DFT (PBEsol) predicts that Be2Pb2AsP3 (R3m) (remark: doubtful: the cell and its end members may not have kept one structure) has an energy relative to the composition-weighted average of BePbAs$_2$ and BePbP$_2$ in their R3m forms of 11.49 meV/atom.